| Compound | Case | Method | Remark | O-projected weight of the conduction-band edge [%] | E_c(minority spin) − E_c(majority spin) [eV] |
|---|---|---|---|---|---|
| cubic SiC (3C, F-43m) with 6.25% of the silicon atoms replaced by oxygen (3.0×10²¹ cm⁻³) | periodic neutral dopants on C_2v sites, pristine r2SCAN cell, no SOC | HSE06 on r2SCAN geometries | not checked against measurements | 2.2 | -0.027 |
| 3C-SiC (F-43m) with O on 1.56% of the Si sites (7.6×10²⁰ cm⁻³) | periodic array of neutral dopants, at the undoped r2SCAN lattice, site symmetry mm2, no spin-orbit coupling | TASK on r2SCAN geometries | not checked against measurements | 0.9 | -0.013 |